Relaxed structures from a DFT study of Li on Ga's site next to S on N's site in GaN (P63mc)

They can include metastable forms and reference structures, such as a clean host or a free molecule. Learned potentials proposed many of the starting structures, and made any amorphous part.

A periodic cell (Ga149LiN149S, net moment 1 μB), relaxed in HSEsol:
300
Lattice="15.8109 0 0 -7.9054 13.6926 0 0 0 15.4283" pbc="T T T"
Ga 12.604 1.862 0.024
Ga 11.065 4.575 0
Ga 7.913 10.035 0
Ga 6.333 12.724 0.024
Ga 3.158 12.778 0.002
S -0.038 1.805 1.708
N 3.205 1.824 1.933
N 6.337 1.831 1.935
N 9.465 1.831 1.937
N -1.615 4.612 1.938
N 1.6 4.604 1.933
N 4.742 4.564 1.937
N 7.902 4.567 1.938
N 11.06 4.567 1.941
N -3.18 7.316 1.937
N -0.002 7.31 1.936
N 3.173 7.313 1.935
N 6.324 7.3 1.938
N 9.48 7.3 1.938
N -4.742 10.021 1.937
N -1.583 10.041 1.937
N 1.58 10.041 1.938
N 4.737 10.021 1.937
N 7.903 10.035 1.941
N -6.301 12.728 1.938
N -3.158 12.776 1.936
N -0.001 12.781 1.938
N 3.154 12.776 1.944
N 12.584 1.828 1.955
N 6.293 12.724 1.955
Ga 1.748 0.807 2.614
Ga 14.035 0.802 2.648
Ga 4.776 0.91 2.564
Ga 7.898 0.911 2.573
Ga 11.013 0.907 2.583
Ga 3.16 3.651 2.563
Ga 6.322 3.654 2.567
Ga 9.479 3.656 2.571
Ga 12.641 3.664 2.581
Ga -0.009 3.85 2.615
Ga -1.602 6.429 2.567
Ga 1.595 6.421 2.564
Ga 4.744 6.388 2.567
Ga 7.902 6.389 2.571
Ga 11.061 6.393 2.571
Ga -3.162 9.129 2.572
Ga -0.003 9.133 2.567
Ga 3.156 9.124 2.573
Ga 6.324 9.121 2.571
Ga 9.485 9.122 2.571
Ga -4.721 11.831 2.567
Ga 4.71 11.823 2.583
Ga -1.58 11.864 2.567
Ga 1.571 11.862 2.572
Ga 7.912 11.855 2.581
N 1.593 0.901 4.523
N 4.746 0.911 4.507
N 7.902 0.911 4.512
N 11.056 0.91 4.519
N 14.2 0.897 4.544
N -0.005 3.669 4.523
N 3.159 3.65 4.507
N 6.323 3.651 4.508
N 9.483 3.65 4.511
N 12.645 3.651 4.518
N -1.586 6.396 4.51
N 1.58 6.395 4.507
N 4.741 6.39 4.508
N 7.903 6.39 4.511
N 11.065 6.391 4.51
N -3.162 9.129 4.511
N -0.002 9.131 4.507
N 3.158 9.128 4.512
N 6.321 9.127 4.511
N 9.485 9.127 4.51
N -4.741 11.861 4.51
N -1.581 11.866 4.507
N 1.577 11.865 4.511
N 4.734 11.859 4.519
N 7.902 11.865 4.518
Ga -0.004 1.824 5.117
Ga 6.324 1.827 5.143
Ga 9.476 1.828 5.15
Ga 4.743 4.565 5.137
Ga 7.901 4.565 5.143
Ga 11.059 4.568 5.144
Ga -3.167 7.306 5.145
Ga -0.002 7.307 5.14
Ga 3.162 7.303 5.143
Ga 6.322 7.3 5.143
Ga 9.483 7.302 5.144
Ga -4.744 10.037 5.145
Ga -1.582 10.042 5.143
Ga 1.577 10.04 5.144
Ga 4.739 10.032 5.15
Ga 7.904 10.034 5.144
Ga -3.16 12.778 5.14
Ga -0.004 12.778 5.144
Ga 3.174 1.83 5.15
Ga 12.625 1.832 5.167
Ga -1.595 4.576 5.156
Ga 1.59 4.574 5.15
Ga -6.322 12.763 5.156
Ga 3.153 12.776 5.151
Ga 6.317 12.757 5.167
N -0.003 1.825 7.061
N 3.164 1.826 7.082
N 6.324 1.827 7.08
N 9.483 1.827 7.086
N 12.643 1.827 7.096
N -1.585 4.567 7.087
N 1.581 4.567 7.082
N 4.744 4.566 7.075
N 7.904 4.565 7.081
N 11.063 4.566 7.081
N -3.166 7.304 7.081
N -0.001 7.305 7.077
N 3.162 7.304 7.08
N 6.323 7.302 7.081
N 9.484 7.302 7.082
N -4.745 10.039 7.081
N -1.582 10.042 7.081
N 1.58 10.041 7.083
N 4.742 10.039 7.086
N 7.904 10.038 7.081
N -6.325 12.776 7.087
N -3.162 12.779 7.077
N -0.001 12.78 7.083
N 3.159 12.779 7.087
N 6.321 12.775 7.096
Ga 1.579 0.914 7.708
Ga 4.746 0.91 7.712
Ga 7.902 0.913 7.717
Ga 11.06 0.911 7.721
Ga 14.232 0.915 7.714
Ga -0.001 3.65 7.708
Ga 3.165 3.654 7.709
Ga 6.323 3.652 7.713
Ga 9.483 3.653 7.717
Ga 12.642 3.657 7.717
Ga -1.582 6.396 7.714
Ga 1.579 6.395 7.712
Ga 4.742 6.389 7.713
Ga 7.903 6.39 7.715
Ga 11.065 6.391 7.716
Ga -3.163 9.129 7.715
Ga -0.002 9.129 7.715
Ga 3.159 9.127 7.717
Ga 6.323 9.126 7.717
Ga 9.486 9.127 7.716
Ga -4.739 11.864 7.714
Ga -1.582 11.866 7.715
Ga 1.577 11.866 7.718
Ga 4.737 11.863 7.721
Ga 7.906 11.86 7.717
N 1.581 0.914 9.645
N 4.748 0.91 9.645
N 0 3.653 9.645
N 3.167 3.655 9.639
N 12.643 3.655 9.648
N -1.581 6.396 9.646
N 1.581 6.397 9.645
N -4.739 11.865 9.646
N 7.905 11.862 9.648
N 7.906 0.913 9.654
N 11.064 0.912 9.656
N 14.233 0.916 9.656
N 6.324 3.652 9.651
N 9.485 3.653 9.654
N 4.743 6.391 9.651
N 7.905 6.39 9.653
N 11.066 6.391 9.653
N -3.162 9.129 9.651
N 0 9.13 9.652
N 3.162 9.13 9.654
N 6.324 9.128 9.654
N 9.486 9.128 9.653
N -1.581 11.867 9.652
N 1.58 11.868 9.655
N 4.74 11.866 9.656
Ga 0.009 1.832 10.291
Ga 3.169 1.83 10.271
Ga 6.323 1.827 10.285
Ga 9.484 1.828 10.287
Ga 12.645 1.831 10.273
Ga -1.584 4.57 10.273
Ga 1.587 4.569 10.271
Ga 4.743 4.565 10.285
Ga 7.903 4.565 10.286
Ga 11.065 4.567 10.288
Ga -3.162 7.304 10.285
Ga 0 7.304 10.286
Ga 3.162 7.303 10.285
Ga 6.323 7.302 10.286
Ga 9.486 7.303 10.286
Ga -4.743 10.042 10.285
Ga -1.582 10.042 10.285
Ga 1.58 10.041 10.286
Ga 4.743 10.039 10.287
Ga 7.906 10.039 10.288
Ga -6.322 12.776 10.273
Ga -3.162 12.781 10.286
Ga -0.002 12.78 10.286
Ga 3.16 12.779 10.289
Ga 6.327 12.775 10.273
N 0.014 1.835 12.237
N 3.182 1.836 12.195
N 6.329 1.828 12.221
N 9.488 1.828 12.225
N 12.643 1.833 12.214
N -1.598 4.577 12.198
N 1.599 4.578 12.195
N 4.746 4.567 12.222
N 7.906 4.565 12.224
N 11.065 4.566 12.226
N -3.165 7.306 12.221
N 0 7.304 12.222
N 3.166 7.308 12.221
N 6.325 7.304 12.224
N 9.485 7.303 12.223
N -4.743 10.038 12.221
N -1.58 10.043 12.223
N 1.581 10.043 12.224
N 4.745 10.042 12.225
N 7.905 10.04 12.226
N -6.322 12.761 12.198
N -3.162 12.781 12.222
N 0.001 12.78 12.224
N 3.164 12.782 12.228
N 6.327 12.773 12.214
Ga 1.624 0.892 12.848
Ga 14.236 0.918 12.783
Ga 0.003 3.701 12.848
Ga 4.745 0.917 12.858
Ga 7.905 0.914 12.854
Ga 11.067 0.916 12.854
Ga 3.16 3.651 12.852
Ga 6.323 3.652 12.855
Ga 9.485 3.654 12.857
Ga 12.653 3.66 12.855
Ga -1.584 6.393 12.859
Ga 1.584 6.391 12.858
Ga 4.743 6.39 12.855
Ga 7.905 6.39 12.855
Ga 11.068 6.393 12.855
Ga -3.162 9.129 12.855
Ga -0.001 9.128 12.856
Ga 3.162 9.129 12.854
Ga 6.326 9.127 12.857
Ga 9.488 9.128 12.855
Ga -4.743 11.865 12.859
Ga -1.583 11.868 12.856
Ga 1.58 11.867 12.857
Ga 4.744 11.866 12.854
Ga 7.914 11.868 12.855
N 1.689 0.842 14.721
N 14.029 0.798 14.721
N -0.009 3.782 14.721
N 4.77 0.915 14.793
N 7.911 0.912 14.792
N 11.055 0.912 14.796
N 3.162 3.652 14.792
N 6.326 3.655 14.795
N 9.486 3.655 14.797
N 12.645 3.661 14.8
N -1.598 6.417 14.794
N 1.595 6.414 14.793
N 4.746 6.391 14.795
N 7.905 6.39 14.794
N 11.063 6.394 14.795
N -3.161 9.13 14.792
N 0.001 9.133 14.794
N 3.163 9.135 14.792
N 6.327 9.127 14.797
N 9.487 9.123 14.795
N -4.729 11.84 14.794
N -1.577 11.866 14.794
N 1.582 11.868 14.797
N 4.736 11.858 14.796
N 7.911 11.86 14.8
Li 0.116 1.894 14.907
Ga 3.145 1.808 15.4
Ga 6.329 1.829 15.422
Ga 9.474 1.833 15.426
Ga -1.555 4.571 15.407
Ga 1.556 4.559 15.4
Ga 4.735 4.56 15.422
Ga 7.902 4.567 15.426
Ga -3.168 7.311 15.424
Ga -0.001 7.301 15.416
Ga 3.166 7.307 15.422
Ga 6.324 7.299 15.426
Ga 9.483 7.302 15.426
Ga -4.739 10.034 15.424
Ga -1.582 10.042 15.422
Ga 1.58 10.041 15.424
Ga 4.742 10.028 15.426
Ga -6.306 12.8 15.407
Ga -3.165 12.782 15.416
Ga -0.002 12.78 15.424

A periodic cell (Ga149LiN149S, charge -1), relaxed in HSEsol:
300
Lattice="15.8109 0 0 -7.9054 13.6926 0 0 0 15.4283" pbc="T T T"
Ga 0 1.819 0.001
Ga 3.159 1.826 0.002
Ga 9.484 1.831 0.001
Ga 12.649 1.825 0.002
Ga -1.604 4.532 0.003
Ga 1.593 4.532 0.004
Ga 4.745 4.562 -0.001
Ga 7.905 4.564 -0.001
Ga 11.062 4.563 0.001
Ga 3.159 7.304 0.008
Ga 6.327 7.302 -0.001
Ga 4.776 10.046 0.004
Ga 7.903 10.044 0.002
Ga 3.178 12.815 0.003
Ga 6.33 12.783 0.001
Ga -0.011 7.105 0.076
Ga 1.747 10.149 0.076
Li -1.928 10.241 0.142
N -0.001 1.824 1.941
N 3.158 1.828 1.942
N 6.323 1.828 1.936
N 9.489 1.829 1.942
N 12.65 1.825 1.942
N -1.584 4.556 1.944
N 1.583 4.558 1.944
N 4.742 4.564 1.94
N 7.904 4.565 1.94
N 11.066 4.56 1.942
N -3.165 7.295 1.944
N 3.162 7.303 1.947
N 6.324 7.303 1.94
N 9.483 7.302 1.936
N -4.754 10.041 1.938
N 4.749 10.042 1.944
N 7.901 10.043 1.942
N -6.328 12.781 1.939
N -3.168 12.789 1.938
N 0.005 12.785 1.944
N 3.168 12.786 1.944
N 6.325 12.781 1.941
N 0.005 7.269 1.982
N 1.613 10.053 1.982
N -1.593 10.048 2.066
Ga -0.03 9.146 2.55
Ga 1.582 0.91 2.571
Ga 4.743 0.908 2.566
Ga 7.903 0.91 2.564
Ga 11.067 0.918 2.575
Ga 14.23 0.912 2.573
Ga -0.002 3.649 2.573
Ga 3.165 3.646 2.575
Ga 6.325 3.648 2.568
Ga 12.644 3.649 2.575
Ga 9.485 3.652 2.572
Ga -1.6 6.385 2.589
Ga 1.591 6.379 2.597
Ga 4.747 6.388 2.572
Ga 7.908 6.39 2.568
Ga 11.069 6.393 2.564
Ga -3.148 9.138 2.564
Ga 3.176 9.124 2.597
Ga 6.33 9.128 2.575
Ga 9.49 9.13 2.566
Ga -1.583 11.849 2.564
Ga -4.737 11.863 2.559
Ga 1.576 11.885 2.589
Ga 4.745 11.869 2.573
Ga 7.908 11.867 2.571
N 1.579 0.914 4.511
N 4.741 0.92 4.509
N 7.907 0.921 4.508
N 11.068 0.915 4.514
N 14.229 0.913 4.513
N 0 3.649 4.513
N 12.646 3.649 4.514
N 3.163 3.651 4.514
N 6.324 3.653 4.51
N 9.485 3.652 4.512
N -1.585 6.384 4.524
N 1.589 6.382 4.528
N 4.746 6.388 4.512
N 7.903 6.389 4.51
N 11.061 6.384 4.508
N -3.181 9.117 4.528
N 0.017 9.118 4.517
N 3.172 9.125 4.528
N 6.325 9.127 4.514
N 9.479 9.127 4.509
N -4.747 11.869 4.506
N -1.581 11.888 4.528
N 1.584 11.873 4.524
N 4.745 11.868 4.513
N 7.904 11.867 4.511
Ga 0 1.824 5.144
Ga 3.163 1.824 5.141
Ga 6.323 1.826 5.138
Ga 9.484 1.827 5.142
Ga 12.648 1.826 5.145
Ga -1.583 4.56 5.145
Ga 1.582 4.557 5.148
Ga 4.745 4.563 5.144
Ga 7.904 4.565 5.142
Ga 11.065 4.565 5.142
Ga -3.172 7.302 5.141
Ga 0.001 7.304 5.141
Ga 3.168 7.299 5.15
Ga 6.326 7.302 5.144
Ga 9.486 7.303 5.138
Ga -4.747 10.041 5.135
Ga -1.583 10.042 5.099
Ga 1.58 10.04 5.141
Ga 4.749 10.044 5.148
Ga 7.907 10.041 5.141
Ga -6.322 12.778 5.138
Ga -3.164 12.783 5.135
Ga -0.005 12.788 5.141
Ga 3.164 12.783 5.145
Ga 6.326 12.78 5.144
N -0.001 1.825 7.083
N 3.16 1.827 7.081
N 6.323 1.828 7.079
N 9.486 1.828 7.082
N 12.649 1.825 7.084
N -1.582 4.557 7.082
N 1.581 4.559 7.084
N 4.743 4.564 7.084
N 7.904 4.565 7.082
N 11.066 4.563 7.082
N -3.168 7.295 7.078
N 0 7.298 7.084
N 3.167 7.3 7.085
N 6.324 7.302 7.084
N 9.484 7.302 7.079
N -4.753 10.045 7.075
N -1.583 10.042 7.061
N 1.585 10.043 7.084
N 4.748 10.044 7.084
N 7.903 10.042 7.081
N -6.329 12.782 7.078
N -3.171 12.786 7.075
N 0.003 12.788 7.078
N 3.168 12.784 7.082
N 6.324 12.781 7.083
Ga 1.581 0.912 7.713
Ga 4.742 0.913 7.711
Ga 7.904 0.915 7.714
Ga 11.066 0.915 7.715
Ga 14.229 0.913 7.715
Ga -0.002 3.649 7.716
Ga 3.163 3.649 7.716
Ga 6.324 3.65 7.715
Ga 9.485 3.652 7.715
Ga 12.646 3.651 7.715
Ga -1.588 6.386 7.701
Ga 1.584 6.386 7.705
Ga 4.746 6.388 7.718
Ga 7.906 6.39 7.715
Ga 11.064 6.39 7.714
Ga -3.167 9.129 7.686
Ga -0.006 9.132 7.696
Ga 3.166 9.128 7.705
Ga 6.326 9.128 7.716
Ga 9.485 9.129 7.711
Ga -4.746 11.868 7.708
Ga -1.584 11.871 7.686
Ga 1.581 11.874 7.701
Ga 4.744 11.869 7.716
Ga 7.906 11.867 7.713
N 4.742 0.918 9.648
N -1.591 6.381 9.636
N 1.589 6.383 9.642
N -3.178 9.124 9.621
N -0.003 9.13 9.644
N 3.172 9.124 9.642
N 9.481 9.126 9.648
N -4.747 11.869 9.642
N -1.585 11.882 9.621
N 1.583 11.879 9.636
N 1.579 0.913 9.651
N 7.904 0.917 9.65
N 11.066 0.916 9.653
N 14.229 0.913 9.654
N -0.001 3.65 9.654
N 3.163 3.651 9.654
N 6.324 3.652 9.654
N 9.485 3.652 9.653
N 12.645 3.65 9.653
N 4.744 6.389 9.657
N 7.904 6.39 9.654
N 11.063 6.389 9.65
N 6.325 9.128 9.654
N 4.743 11.868 9.654
N 7.904 11.868 9.652
Ga -0.005 7.283 10.238
Ga -1.612 10.059 10.236
Ga 1.595 10.054 10.238
Ga 0 1.824 10.287
Ga 3.162 1.823 10.286
Ga 6.323 1.824 10.289
Ga 9.483 1.826 10.288
Ga 12.647 1.826 10.285
Ga -1.585 4.562 10.284
Ga 1.581 4.561 10.285
Ga 4.744 4.563 10.288
Ga 7.905 4.564 10.288
Ga 11.065 4.567 10.288
Ga -3.165 7.308 10.279
Ga 3.162 7.303 10.284
Ga 6.326 7.303 10.288
Ga 9.487 7.304 10.289
Ga -4.746 10.043 10.279
Ga 4.746 10.042 10.285
Ga 7.907 10.042 10.286
Ga -6.323 12.778 10.286
Ga -3.165 12.781 10.279
Ga -0.006 12.779 10.279
Ga 3.161 12.784 10.284
Ga 6.325 12.78 10.287
N -0.001 1.825 12.225
N 3.159 1.827 12.221
N 6.323 1.824 12.225
N 9.484 1.826 12.224
N 12.649 1.825 12.222
N -1.582 4.559 12.222
N 1.58 4.563 12.224
N 4.742 4.565 12.227
N 7.904 4.565 12.225
N 11.066 4.565 12.224
N -3.158 7.301 12.209
N -0.002 7.276 12.175
N 3.157 7.305 12.228
N 6.322 7.303 12.227
N 9.487 7.304 12.225
N -4.753 10.047 12.205
N 4.744 10.043 12.224
N 7.903 10.043 12.221
N -1.617 10.062 12.152
N 1.603 10.056 12.175
N -6.329 12.782 12.222
N -3.172 12.785 12.205
N 0.003 12.777 12.209
N 3.166 12.783 12.222
N 6.324 12.781 12.225
Ga -0.018 9.139 12.609
Ga 1.582 0.911 12.857
Ga 4.741 0.905 12.861
Ga 7.903 0.902 12.865
Ga 11.065 0.917 12.854
Ga 14.229 0.913 12.857
Ga -0.003 3.65 12.858
Ga 3.162 3.648 12.856
Ga 6.325 3.647 12.86
Ga 9.486 3.652 12.859
Ga 12.644 3.651 12.854
Ga -1.59 6.39 12.851
Ga 1.575 6.389 12.852
Ga 4.742 6.39 12.86
Ga 7.909 6.391 12.86
Ga 11.075 6.397 12.865
Ga -3.169 9.136 12.89
Ga 3.159 9.134 12.852
Ga 6.327 9.13 12.856
Ga 9.492 9.134 12.861
Ga -4.74 11.865 12.856
Ga -1.591 11.868 12.89
Ga 1.577 11.874 12.851
Ga 4.743 11.87 12.858
Ga 7.907 11.867 12.857
N 1.576 0.915 14.796
N 4.725 0.944 14.794
N 7.919 0.93 14.799
N 11.074 0.931 14.793
N 14.228 0.913 14.796
N -0.003 3.644 14.799
N 3.167 3.648 14.794
N 12.636 3.637 14.793
N 6.324 3.655 14.797
N 9.484 3.653 14.796
N -1.605 6.34 14.793
N 1.597 6.353 14.796
N 4.739 6.392 14.8
N 7.902 6.388 14.797
N 11.06 6.369 14.799
N -3.276 9.083 14.76
N 3.202 9.132 14.796
N 6.329 9.126 14.794
N 9.45 9.128 14.794
S -0.133 9.205 14.828
N -4.754 11.873 14.792
N 1.612 11.912 14.793
N 4.748 11.872 14.799
N 7.901 11.87 14.796
N -1.599 11.988 14.76
Ga 6.324 1.819 15.42
Ga -3.169 7.34 15.422
Ga 9.492 7.306 15.42
Ga -4.749 10.027 15.414
Ga -6.32 12.777 15.426
Ga -3.153 12.791 15.414
Ga -0.036 12.767 15.422
